Computed values

PdCoAu6 (space group I4/mmm) / r2SCAN (remark: doubtful: it includes the strain energy of another functional's geometry) / enthalpy of formation 0.06 eV atom⁻¹
LaFeC2 (space group Cc), on the lattice of CeFeC2 / PBEsol / magnetic moment per atom 0.17 μ_B/atom
Eu3Bi2 (space group R-3c) / PBEsol+SOC / magnetic moment per atom 4.18 μ_B/atom
Ag5Zn2 (space group I4/mmm) / r2SCAN+SOC / volume 16.3 Å³ per atom
MgZnS2 (space group Cc) / PBEsol / volume 20.8 Å³ per atom
Y2CF2 (space group P-3m1) / r2SCAN / volume 14.7 Å³ per atom
Pd2Co3Pt2Ni (space group I-4m2), +0.75% biaxial strain in the (100) plane / r2SCAN / magnetic moment per atom 1.09 μ_B/atom
HfO2 (space group Pbca) / PBEsol / harmonic mean of the directional hole effective masses 1.674 m₀
Sr3Fe2O4Br2 (space group I4/mmm), on the lattice of Sr3Fe2O4Cl2 / HSE06 / magnetic moment per atom 0.73 μ_B/atom
Mn3CoPtNi5 (space group Pm) / BEEF-vdW / D(E) averaged from about 0.2 eV below to about 0.2 eV above EF 0.981 states/eV per atom / spin polarization near EF -9.64 % / max. atomic spin moment ms 3.323 Bohr magnetons
MoPtAu (space group Cmmm) / EAM (force field) / volume 16.2 Å³ per atom
Nb2Co7 (space group C2/m) / MACE-MPA-0 (machine-learned potential) / lowest optical phonon frequency at Γ (imaginary shown as negative) 83.94 1/cm
CoNi3 (space group Pmmn) / OFR2 / magnetic moment per atom 0.94 μ_B/atom [observed: Co0.25Ni0.75 (alloy, Fm-3m): saturation moment per atom 0.89 μB]
CSe2 (space group P63/mmc) / LDA (remark: doubtful: it relaxed to a cell whose proportions differ from the given one's by over 8%) / volume 15.9 Å³ per atom
Pb2SnZn2Se5 (space group I4mm) / HSE06 / theoretical band gap 0.50 eV
In2Al2STe3 (space group P3m1), +2% biaxial strain in the (0001) plane / rev-vdW-DF2 / theoretical min. direct gap 0.252 eV
TiCu2Al (space group P4/mmm), P4/mmm order with 33% unlike pairs / r2SCAN / magnetic moment per atom 0.22 μ_B/atom
VW3Se5Te3 (space group P3m1) / r2SCAN+rVV10 / magnetic moment per atom 0.11 μ_B/atom
Co3PtCu2 (space group Amm2) / OFR2 / magnetic moment per atom 0.96 μ_B/atom
Co4AgNiAl2 (space group Cmmm) / MACE-MPA-0 (machine-learned potential) / bulk modulus B 151 GPa
Zr2Ti2Ge3 (space group C2/m) / LDA / D(E) averaged from about 0.2 eV below to about 0.2 eV above EF 0.658 states/eV per atom
HfNb2NiSi4 (space group Pm) / r2SCAN / enthalpy of formation -0.50 eV atom⁻¹
Cu5In2 (space group Cccm) / HSE06 (remark: doubtful: it includes the strain energy of another functional's geometry) / enthalpy of formation -0.04 eV atom⁻¹
Pd3Al2Sn3 (space group R-3m) / HSE06 / enthalpy of formation -0.32 eV atom⁻¹
SrCd6ZnAg3 (space group Amm2), at 6 GPa / r2SCAN+D3(BJ)-ATM / D(E) averaged from about 0.4 eV below to about 0.4 eV above EF 0.360 states/eV per atom
SrScNi2Ga2 (space group P-3m1) / optB88-vdW / volume 19.3 Å³ per atom
ordered Sn0.625Si0.375 (space group P-4m2), +3.38% shear strain between [110] and [001] / PBEsol / D(E) averaged from about 0.2 eV below to about 0.2 eV above EF 0.148 states/eV per atom / total energy per atom referenced to zero strain 3.458 meV/atom / shearing stress (τ) 1.132 GPa
HfZrS2Se2 (space group P2/m) / vdW-DF2 / volume 26.5 Å³ per atom
Sc2OsAu (space group P4/mmm) / PET-OMat-S (machine-learned potential) / volume 18.2 Å³ per atom
cubic Pt3Al, -2% biaxial strain in the (111) plane / LAK / volume 14.8 Å³ per atom
L12 Pt3Ag (space group Pm-3m), -0.5% uniaxial strain along [110] / EAM (force field) / total energy per atom referenced to zero strain 0.232 meV/atom / tension-positive uniaxial stress -0.997 GPa
C11H12FIN4O3 (space group P1), at 0.5 GPa / HSE12s+SOC / theoretical min. direct gap 3.980 eV / harmonic mean of the directional hole effective masses 2.220 m₀